Calculated properties

Task: estimate the LAK on r²SCAN geometries result for an O atom (bonded to 1 In, 1 Ga and 2 Zn; to 1 In, 1 Ga and 1 Zn without the defect; 3.74 Å from the defect) at interstitial H (charge -1; as a hydroxyl; nearest metals Zn at 2.4 Å, Zn at 2.5 Å, Ga at 2.5 Å, Zn at 2.9 Å and Zn at 3.1 Å) in melt-quenched amorphous InGaZnO₄ (quench rate 270 K/ps) (remark: such values missed their lab check; a learned potential made the glass; metals trap two of the electrons, and in HSE06 such forms are almost never as stable as charge +1).
Answer: ¹⁷O C_Q 1.56 MHz

Q: What does LAK on r²SCAN geometries give for an O atom (bonded to 2 Ga and 1 Zn; 3.54 Å from the defect) at an O vacancy (charge 0; the missing O was bonded to 2 Ga and 1 Zn; nearest metals Ga at 1.5 Å, Ga at 1.8 Å, Zn at 2.7 Å, Ga at 3.4 Å and Zn at 3.5 Å) in amorphous 1:3:2 indium-gallium-zinc oxide (remark: such values missed their lab check; a learned potential made the glass)?
A: The ¹⁷O C_Q is 4.25 MHz.

Q: What does r²SCAN give for an O atom (bonded to 2 In, 1 Ga and 1 Zn; to 1 In, 1 Ga and 1 Zn without the defect; 2.54 Å from the defect) at an O vacancy (charge 0; the missing O was bonded to 1 In, 2 Ga and 1 Zn; nearest metals Ga at 1.6 Å, In at 1.6 Å, Zn at 1.9 Å, Ga at 3.2 Å and Ga at 3.2 Å) in amorphous 1:2:1 indium-gallium-zinc oxide (remark: such values missed their lab check; a learned potential made the glass; includes a lasting rearrangement of the glass)?
A: The ¹⁷O C_Q is 2.64 MHz and the electric field gradient asymmetry parameter is 0.39.

Task: estimate the HSE06 on r²SCAN geometries result for an O atom (bonded to 3 In; 3.95 Å from the defect) (the higher in coupling of 2 such) at interstitial H (charge +1; as a hydroxyl; nearest metals In at 2.6 Å, In at 2.6 Å, In at 2.7 Å, In at 3.1 Å and In at 3.3 Å) in amorphous In2O3 (remark: such values missed their lab check; a learned potential made the glass).
Answer: ¹⁷O C_Q 5.62 MHz

Task: estimate the LAK on r²SCAN geometries result for an O atom (bonded to 1 In and 2 Ga at 1.84 to 2.38 Å) in amorphous In-Ga-Zn oxide (In:Ga:Zn = 2:1:2) (defect-free, quenched sample 4) (remark: such values missed their lab check; a learned potential made the glass).
Answer: ¹⁷O C_Q 2.92 MHz